Calculations on the (110) surface of AlCuIrZr (space group F-43m) (6.6 Å thick layer) with PBEsol yield a N(E) within ~0.2 eV of EF of 0.636 states/eV per atom.

Calculations on InNi2Lu2 (space group P4/mbm) with HSE06 (remark: doubtful) yield a N(E) within ~0.2 eV of EF of 0.388 states/eV per atom.

With vdW-DF-cx, we obtain for the (10-10) surface of AuIr2La3Mg3 (space group P-62m) (19.6 Å thick layer) a N(E) within ~0.2 eV of EF of 0.627 states/eV per atom.

With PBEsol, we obtain for a (110) film of NbCu2 (about 10 Å thick ({100} on the underlying cubic axes), with Ru for the outermost Cu) a N(E) within ~0.2 eV of EF of 0.843 states/eV per atom.